DFT results

r2SCAN on HSE06 geometries predicts that a V_Ga-V_As pair in cubic GaAs (charge -1, spin 1/2, about Cs symmetry, nucleus: As with 4 Ga at 2.45 to 2.46 Å, 6.22 Å from the atom with the most spin) (remark: this charge is never the stable one; the isotropic part lacks core polarization; in a test radical the isotropic part was over 25% off the all-electron value) has an isotropic hyperfine coupling to arsenic-75 of 37.2 MHz and an axial hyperfine interaction parameter b for ⁷⁵As (where A∥ = a + 2b) of 5.42 MHz.